First-principles data

orthorhombic terbium diantimonide (Cmce)
functional: r²SCAN+rVV10
elastic constant (C44): 35.6 GPa
elastic constant (C55): 25.7 GPa
elastic constant (C66): 25.8 GPa

Ba5(PO4)3F (P63/m)
functional: DFT (r2SCAN)
elastic constant (C11): 109 GPa
elastic constant (C12): 51.2 GPa
elastic constant (C13): 48.1 GPa
elastic constant (C33): 121 GPa
elastic constant (C44): 29.7 GPa

triclinic C14H6BiClN2O4 (P-1)
functional: r²SCAN+rVV10
elastic constant (C11): 17.5 GPa
elastic constant (C12): 12.8 GPa
elastic constant (C13): 17.1 GPa
elastic constant (C22): 27.5 GPa
elastic constant (C23): 14.5 GPa
elastic constant (C33): 34.2 GPa

trigonal AuNiSb2 (P-3m1)
functional: DFT (r2SCAN)
elastic constant (C11): 151 GPa
elastic constant (C12): 88.6 GPa
elastic constant (C13): 71.1 GPa
elastic constant (C33): 166 GPa
elastic constant (C44): 22.0 GPa
elastic constant (C14): 6.5 GPa

orthorhombic AuZrHfN (Cmcm)
functional: DFT (r2SCAN)
elastic constant (C44): 112 GPa
elastic constant (C55): 105 GPa
elastic constant (C66): 48.0 GPa

monoclinic SrGeN2 (C2/c)
functional: DFT (r2SCAN)
elastic constant (C11): 203 GPa
elastic constant (C12): 94.4 GPa
elastic constant (C13): 63.9 GPa
elastic constant (C22): 202 GPa
elastic constant (C23): 63.6 GPa
elastic constant (C33): 267 GPa

ZrNbIn2 (P4/mmm)
functional: DFT (r2SCAN)
elastic constant (C11): 152 GPa
elastic constant (C12): 114 GPa
elastic constant (C13): 87.9 GPa
elastic constant (C33): 170 GPa
elastic constant (C44): 84.2 GPa
elastic constant (C66): 90.7 GPa

tetragonal Pd2NiMg3 (P4/mmm)
functional: DFT (r2SCAN)
elastic constant (C11): 123 GPa
elastic constant (C12): 79.8 GPa
elastic constant (C13): 99.0 GPa
elastic constant (C33): 112 GPa
elastic constant (C44): 69.6 GPa
elastic constant (C66): 61.2 GPa

monoclinic Y4Ca3S8 (C2/m)
functional: DFT (r2SCAN)
elastic constant (C44): 34.1 GPa
elastic constant (C55): 36.4 GPa
elastic constant (C66): 36.6 GPa
elastic constant (C15): -2.8 GPa
elastic constant (C25): 0.5 GPa
elastic constant (C35): -2.4 GPa

monoclinic Ir3Co3Cr2 (Pm)
functional: DFT (r2SCAN)
elastic constant (C44): 115 GPa
elastic constant (C55): 120 GPa
elastic constant (C66): 102 GPa
elastic constant (C15): 4.8 GPa
elastic constant (C25): -1.3 GPa
elastic constant (C35): -25.2 GPa

monoclinic Bi2GeO5 (Cm)
functional: DFT (r2SCAN)
elastic constant (C44): 8.7 GPa
elastic constant (C55): 25.2 GPa
elastic constant (C66): 42.3 GPa
elastic constant (C15): -21.7 GPa
elastic constant (C25): -2.2 GPa
elastic constant (C35): -20.5 GPa

MnB4 (Pnnm)
functional: DFT (r2SCAN)
elastic constant (C44): 256 GPa
elastic constant (C55): 258 GPa
elastic constant (C66): 243 GPa